- chalcopyrite cadmium tin arsenide, -1.5% biaxial strain parallel to (100): PET-OMat-S (machine-learned potential) volume 29.2 Å³/atom
- SrLaAu2P2 (P-3m1): r2SCAN meta-GGA volume 22.9 Å³/atom